With r2SCAN+rVV10, we obtain for the reaction N-Ti(NH2)2(NMe2)* + NH3 → N-Ti(NH2)3* + HNMe2 (co-reactant's ligand exchange; following N-H* + Ti(NMe2)4 → N-Ti(NMe2)3* + HNMe2 and then N-Ti(NMe2)3* + NH3 → N-Ti(NH2)(NMe2)2* + HNMe2 and then N-Ti(NH2)(NMe2)2* + NH3 → N-Ti(NH2)2(NMe2)* + HNMe2; the grafted Ti is bonded to one NH of the surface) on β-Si3N4(0001) with respective NH2 and NH surface densities of 6.0 and 6.0 nm⁻² (in-plane supercell area of 1.50 nm²) an energy of the slab's highest occupied state with respect to vacuum after reaction and desorption of any gaseous byproduct of -4.31 eV, a slab LUMO energy relative to vacuum after the reaction step (any gaseous product removed) of -1.35 eV and a shift in the cell's dipole toward the vacuum after the step and purge of any gaseous product, referenced to the pre-step surface of 0.10 e Å.
With r2SCAN+rVV10, we obtain for the reaction O-H* + Nb(OEt)5 → O-Nb(OEt)4* + EtOH (first ligand exchange) on α-Al2O3(0001) bearing 15.3 bridging OH per nm² (hydroxylated) (in-plane supercell area of 1.37 nm²) a pre-reaction HOMO level of the slab relative to E_vac of -5.57 eV, a slab LUMO energy relative to vacuum before the reaction step of -0.60 eV and a change in the supercell dipole moment along the outward surface normal from the pre-reaction surface to the TS of -0.05 e Å.
With r2SCAN+rVV10, we obtain for the reaction O-SiH2(NEt2)* + H2O2 → O-SiH2(OOH)* + HNEt2 (co-reactant's ligand exchange; following O-H* + SiH2(NEt2)2 → O-SiH2(NEt2)* + HNEt2; the grafted Si is bonded to one O of the surface) on α-cristobalite SiO2(101) with a single-silanol surface concentration of 4.9 × 10¹⁴ cm⁻² (in-plane supercell area of 1.63 nm²) a pre-reaction HOMO level of the slab relative to E_vac of -6.24 eV and a slab LUMO energy relative to vacuum before the reaction step of -1.05 eV.
Calculations on the etch step H(g) → H (on the site's neighbour Si), with the surface's Si-Si parted (the first reaction of H• near the Sn-Si back bond of (*Si)2(*SiH)SnH; Sn in place of the reacting Si atom) on Si(100)-(2×1), with one H on each dimer atom (1.18 nm² cell) with r2SCAN+rVV10 (remark: its k-points omit Γ, so the gap may be too wide) yield an E_HOMO (slab, before reaction, vs. vacuum) of -5.16 eV and a lowest unoccupied level of the slab relative to the vacuum level before reaction of -3.50 eV.
With r2SCAN+rVV10, we obtain for the reaction GaCl3(g) → GaCl2* + Cl* (dissociative adsorption; GaCl2 goes to the Al atom and Cl to the N atom) at two bonded surface atoms (bare Al and bare N) on bare AlN(11-20) (in-plane supercell area of 1.07 nm²) (remark: its k-points omit Γ, so the gap may be too wide) a pre-reaction HOMO level of the slab relative to E_vac of -6.07 eV and a slab LUMO energy relative to vacuum before the reaction step of -2.03 eV.
With r2SCAN+rVV10, we obtain for the etch step (*Ge)2(*GeH)Si(OH) + HCl(g) → (*Ge)(*GeH)SiCl(OH) + *GeH (HCl breaking the Si-Ge back bond) on dimer-reconstructed (100) face of Si0.5Ge0.5 with OH bound to each dimer's silicon atom and H to its germanium partner, alternating sides along the row (cleavage of the 2.39 Å bond of the Si initially coordinated by O at 1.66 Å and Ge at 2.38, 2.39 and 2.46 Å, cell area 1.22 nm²) (remark: its k-points omit Γ, so the gap may be too wide; one random arrangement of the alloy) an E_HOMO (slab, before reaction, vs. vacuum) of -4.72 eV, a lowest unoccupied level of the slab relative to the vacuum level before reaction of -3.23 eV, an E_HOMO − E_vac of the slab (after the step, any gaseous product desorbed) of -5.03 eV and a lowest unoccupied energy level of the slab relative to vacuum after the reaction step and removal of any gaseous product of -3.43 eV.
Calculations on the etch step (*Ge)GeH3 + HF(g) + H2O(g) → *GeH + GeH3F(g) + H2O(g) (HF breaking the last Ge-Ge back bond, with H2O as the proton's relay) on Ge(111), with one H on each top Ge atom (1.25 nm² cell) with r2SCAN+rVV10 (remark: its k-points omit Γ, so the gap may be too wide) yield an E_HOMO (slab, before reaction, vs. vacuum) of -4.68 eV, a lowest unoccupied level of the slab relative to the vacuum level before reaction of -3.19 eV, an E_HOMO − E_vac of the slab (after the step, any gaseous product desorbed) of -4.69 eV and a lowest unoccupied energy level of the slab relative to vacuum after the reaction step and removal of any gaseous product of -3.20 eV.